First-principles data

Calculations on the P(Te) defect in wurtzite MgTe in P63mc (-0.75% equibiaxial strain parallel to (0001), P doping level 12.5%) with DFT-PBE yield a unit cell dimension a of 4.572 angstrom, a lattice parameter c of 7.359 angstrom, a doped-site bond distance d_avg, averaged over the 4 nearest neighbours of 2.531 angstrom and a lattice volume change on a per-atom basis of -2.483 %.

With HSE03, we obtain for the (100) surface of Ga3PAs2 in Imm2 (5.9 Å film) an E_vac − E_CBM of 4.75 eV.

With MACE-MPA-0 (machine-learned potential), we obtain for W3Ge2Si4 in C2/m a compression modulus of 259 GPa.

Calculations on Ti2Ta3Nb2C7 in R3m with DFT-PBEsol yield an electronic DOS in a window of about ±0.4 eV centered on the Fermi energy of 0.312 states/eV per atom.